First-principles data

formula	symmetry	functional	volume [Å³ per atom]
In7NP3As3	R3m, no. 160	r2SCAN	25.4